Computed values

ordered Sc0.5Al0.5N [No. 156], (0001) in-plane biaxial strain of -4.5%, no out-of-plane cell relaxation
functional: DFT-PBE
remark: doubtful
electron effective mass m*: 0.79 m_0

Mg2ZnO3 [No. 139], (001) in-plane biaxial strain of +2.25%, no out-of-plane cell relaxation
functional: PBE+D3(BJ)
electron effective mass m*: 0.28 m_0

AlB2N3 [No. 119], ε_biax = +0.8% in the (001) plane
functional: PBE+D3(BJ)
electron effective mass m*: 0.39 m_0

BN (boron nitride) [No. 42]
functional: GFN1-xTB (tight binding)
electron effective mass m*: 0.95 m_0

beta-lithium antimonide
functional: LDA (VWN)
electron effective mass m*: 0.37 m_0

ScGaN2 [R-3m]
functional: TASK
electron effective mass m*: 0.51 m_0

zinc-blende silicon carbide, uniaxial [110] strain of -0.8%
functional: PBE+D3(BJ)
electron effective mass m*: 0.29 m_0
experimental value: unstrained SiC (3C, F-43m): electron mass 0.32 m_e (conductivity)

ZrGeC2 [P3m1]
functional: DFT-PBEsol
electron effective mass m*: 0.52 m_0